DFT results

gas-phase reaction [BBr3]2 → 2 BBr3
functional: r2SCAN-D4//PBE0-D3(BJ)
remark: not checked against measurements; the dimer is a loose pair
reaction enthalpy for dissociation at 298 K: 7.6 kJ/mol

gas-phase reaction [GeH2]2 → 2 GeH2
functional: CCSD(T)//PBE0-D3(BJ)
remark: not checked against measurements
reaction enthalpy for dissociation at 298 K: 188.3 kJ/mol

gas-phase reaction [In(vinyl)3]2 → 2 In(vinyl)3
functional: ωB97M-V//PBE0-D3(BJ)
remark: not checked against measurements
reaction enthalpy for dissociation at 298 K: 83.4 kJ/mol
Gibbs free energy of reaction at 298 K and 1 bar: 27 kJ/mol
Gibbs free energy of reaction at 500 K and 1 bar: -11 kJ/mol
Gibbs free energy of reaction at 700 K and 1 bar: -49 kJ/mol

gas-phase reaction [V(vinyl)4]2 → 2 V(vinyl)4
functional: PBE0-D3(BJ)
remark: not checked against measurements; a ground state's spin is unsure; a species has a lower, rearranged form
reaction enthalpy for dissociation at 298 K: 38.9 kJ/mol
entropy change of the reaction at 298 K and 1 bar: 258 J/(mol K)

the gas-phase reaction Al3H3(CH3)6 → 3 AlH(CH3)2
functional: RPBE//PBE0-D3(BJ)
remark: not checked against measurements
reaction enthalpy for dissociation at 298 K: 180.6 kJ/mol

gas-phase reaction [Zn(NCO)2]2 → 2 Zn(NCO)2
functional: ωB97M-V//PBE0-D3(BJ)
remark: not checked against measurements
reaction enthalpy for dissociation at 298 K: 112.7 kJ/mol
Gibbs free energy of reaction at 298 K and 1 bar: 60 kJ/mol
Gibbs free energy of reaction at 500 K and 1 bar: 23 kJ/mol
Gibbs free energy of reaction at 700 K and 1 bar: -15 kJ/mol

the gas-phase reaction [Pb(OEt)2]2 → 2 Pb(OEt)2
functional: ωB97M(2)//PBE0-D3(BJ)
remark: not checked against measurements
reaction enthalpy for dissociation at 298 K: 175.8 kJ/mol

the gas-phase reaction [Ca(OtBu)2]2 → 2 Ca(OtBu)2
functional: ωB97M-V//PBE0-D3(BJ)
remark: not checked against measurements
reaction enthalpy for dissociation at 298 K: 260.8 kJ/mol
Gibbs free energy of reaction at 298 K and 1 bar: 189 kJ/mol
Gibbs free energy of reaction at 500 K and 1 bar: 139 kJ/mol
Gibbs free energy of reaction at 700 K and 1 bar: 89 kJ/mol